{"compound": "Sc4AlN5", "space_group": "C2/m", "system": "neutral Sc vacancy (site 1 of 2), 30-atom cell", "method": "r2SCAN", "remark": "doubtful: the moment doesn't fit the electron count, so bands are partly filled on this k-mesh", "net magnetic moment of the simulation cell (spin only) [μB]": 1.295, "maximum local spin moment [μB]": 0.235}
{"compound": "monoclinic cobalt platinum silicide CoPtSi2", "space_group": "P2_1, monoclinic", "method": "PBEsol", "near-Fermi-level density of states (DOS, window half-width ≈ 0.2 eV) [states/eV per atom]": 0.394}
{"compound": "(100)-oriented orthorhombic Ti2SiSn surface", "space_group": "Pmn2_1, orthorhombic", "system": "7.6 Å thick", "method": "PBE", "average nearest-neighbour interatomic distance [Å]": 2.621, "slab thickness d between the centres of the outermost atoms [Å]": 6.347, "separation of the closest pair of atoms [Å]": 2.563}
{"compound": "Hg", "system": "(001) film, about 8 Å thick", "method": "r2SCAN", "VBM depth below vacuum [eV]": 5.43}
{"compound": "orthorhombic scandium gallium aluminum nitride ScGaAlN3", "space_group": "Imm2, orthorhombic", "system": "neutral Ga vacancy, supercell size: 30 atoms, reference: pure elements", "method": "PBE", "E_form [eV]": 4.71}
{"compound": "orthorhombic strontium hafnium antimonide SrHfSb4", "space_group": "Aem2, orthorhombic", "system": "Sc-on-Hf substitution, 1 of 4 replaced", "method": "PBEsol", "remark": "doubtful: it includes the strain energy of another functional's geometry", "substitution energy E_sub [eV]": -0.92}
{"compound": "BiOBr", "system": "Zn-on-Bi substitution in a sheet, 1 of 8 replaced", "method": "PBEsol", "remark": "doubtful", "work function [eV]": 7.23}
{"compound": "ScNbB2", "space_group": "Pmn21", "method": "PBE", "remark": "without LO-TO splitting", "highest phonon wavenumber at q = 0 (without LO–TO splitting) [1/cm]": 688}
{"compound": "(100)-oriented tetragonal W-Ga compound W2Ga5 surface", "space_group": "P4/mbm, tetragonal", "system": "4.5 Å thick", "method": "r2SCAN+rVV10", "near-Fermi-level density of states (DOS, window half-width ≈ 0.2 eV) [states/eV per atom]": 0.345}
{"compound": "3R-MoSe2", "space_group": "R3m", "system": "sheet, 2 layers", "method": "PBE", "remark": "doubtful", "CBM depth below vacuum [eV]": 3.86}
{"compound": "tetragonal Mo-Co compound MoCo", "space_group": "P4/mmm, tetragonal", "method": "rVV10", "remark": "doubtful: it includes the strain energy of another functional's geometry", "formation energy from the elements [eV per atom]": 0.07}
{"compound": "(010)-oriented orthorhombic magnesium zinc oxide Mg2ZnO3 surface", "space_group": "Immm, orthorhombic", "system": "6.3 Å thick", "method": "PBEsol", "CBM depth below vacuum [eV]": 2.61}